First-principles data

Task: estimate the MN15 result for trigonal Cd4S7SeZn4 (P3m1, trigonal).
Answer: theoretical band gap E_g 3.08 eV

Q: What does HSEsol give for fluorite-type PtSn2 (Fm-3m, cubic)?
A: The theoretical band gap E_g is 0.00 eV.

Task: estimate the HSE06 result for Al4NAs2Sb (I-42m) (at 0.5 GPa).
Answer: theoretical band gap E_g 1.36 eV

Task: estimate the HSE06+D3(BJ) result for rhombohedral AuGaSSe (R3m, rhombohedral).
Answer: theoretical band gap E_g 0.00 eV

Task: estimate the B1WC result for monoclinic Gd3RbS6Tl2 (C2/m, monoclinic).
Answer: theoretical band gap E_g 2.26 eV

Experimentally, unstrained GeN2Zn (Pna21) has a band gap of 3.2 eV.
Task: estimate the HSE06 result for chalcopyrite GeN2Zn (ε_biax = -0.5% in the (001) plane).
Answer: theoretical band gap E_g 3.05 eV

Q: What does HSE06 give for tetragonal Al3CaFe2 (P4/mmm, tetragonal) (shear strain of +2.25% between the [110] and [001] directions)?
A: The theoretical band gap E_g is 0.00 eV.

Task: estimate the HISS result for Sr4BiMoH4 (Cmmm).
Answer: theoretical band gap E_g 0.00 eV

Task: estimate the HSE06 result for Al2PAs (P-4m2) (+2.4% uniaxial strain along [001], other dimensions held).
Answer: theoretical band gap E_g 1.89 eV

Task: estimate the PBEsol+DMFT result for cubic Fe4RuV (F-43m, cubic).
Answer: theoretical band gap E_g 0.00 eV

Q: What does HISS give for trigonal BaBi2S6 (P-31m, trigonal)?
A: The theoretical band gap E_g is 1.18 eV.

Q: What does r2SCAN give for trigonal FePtRe (P3m1, trigonal) (remark: not the ground state)?
A: The theoretical band gap E_g is 0.00 eV.

Task: estimate the GW (G0W0 from PBE) result for La2CuPS5 (Ima2).
Answer: theoretical band gap E_g 2.55 eV

When MgSnO3 (phase not stated) is measured, the optical gap is 3.38 eV (film, direct allowed, spray-deposited from 1:1 Mg:Sn solution, annealed at 500 C, Tauc plot).
Task: estimate the HSE06 result for MgSnO3 (P21/m) (-0.8% uniaxial strain along [010]).
Answer: theoretical band gap E_g 4.20 eV

Q: What does PBEsol+DMFT give for rhombohedral N2S6V (R3, rhombohedral)?
A: The theoretical band gap E_g is 0.00 eV.

Task: estimate the HSE06 result for orthorhombic AlBN2 (Pmc2_1, orthorhombic) (ε_biax = -1% in the (001) plane).
Answer: theoretical band gap E_g 5.61 eV

Q: What does GW (G0W0 from r2SCAN) give for tetragonal Be2S4SeZn3 (I-4m2, tetragonal) (shear strain of +1.2% between the [100] and [001] directions)?
A: The theoretical band gap E_g is 4.20 eV.

Task: estimate the r2SCAN result for Ca3CoC4 (C2/m).
Answer: theoretical band gap E_g 0.00 eV

Task: estimate the DD-PBE0 result for rhombohedral BiCsSTe (R3m, rhombohedral).
Answer: theoretical band gap E_g 1.92 eV

Task: estimate the DD-RSH-CAM result for monoclinic Be2HgS4Zn (Cm, monoclinic) (using the Be2HgZnSe4 cell parameters).
Answer: theoretical band gap E_g 2.82 eV

Task: estimate the HSE12 result for trigonal CdS2SeSn2 (P3m1, trigonal) (using the Pb2CdS2Se cell parameters).
Answer: theoretical band gap E_g 0.90 eV

Task: estimate the DD-RSH-CAM+SOC result for CsClF6 (R-3) (-1.6% biaxial strain in the (0001) plane).
Answer: theoretical band gap E_g 6.97 eV

Task: estimate the DD-PBE0 result for trigonal AlInN3Sc (P3m1, trigonal) (at a pressure of 4 GPa).
Answer: theoretical band gap E_g 2.58 eV

Task: estimate the PBEsol result for Cd2MgZn3O6 (P1).
Answer: theoretical band gap E_g 0.46 eV

Task: estimate the HSE06 result for tetragonal Hf4PdPt (P4/mmm, tetragonal) (under uniaxial strain of -1.2% in the [001] direction).
Answer: theoretical band gap E_g 0.00 eV

Task: estimate the WC result for monoclinic AlCsSe2 (C2/c, monoclinic).
Answer: theoretical band gap E_g 2.71 eV

Q: What does HSE06 give for tetragonal AgBiIn2S2 (I-4m2, tetragonal)?
A: The theoretical band gap E_g is 0.00 eV.

Task: estimate the PBEsol result for hexagonal BaLiP (P-6m2, hexagonal).
Answer: theoretical band gap E_g 0.61 eV

Task: estimate the HSE06 result for Sr2LuPO6 (Fm-3m) (started as C2/m).
Answer: theoretical band gap E_g 6.67 eV

Task: estimate the TPSSh result for monoclinic GaInSTe2 (Cc, monoclinic) (ε_biax = -1% in the (001) plane).
Answer: theoretical band gap E_g 1.98 eV

Q: What does LDA give for orthorhombic Al3AsP2 (Imm2, orthorhombic) (+1.6% (001) biaxial strain, out-of-plane dimension fixed)?
A: The theoretical band gap E_g is 1.34 eV.

Task: estimate the TASK result for monoclinic ScSe3Y (P2_1/m, monoclinic).
Answer: theoretical band gap E_g 1.89 eV